Q: What does r2SCAN give for SrCa2WN4 (Pbca)?
A: The formation energy is -1.25 eV atom⁻¹.